Task: estimate the PET-OMat-S (machine-learned potential) result for Ca₂MnN₃ [P1̄].
Answer: volume 14 Å^3/atom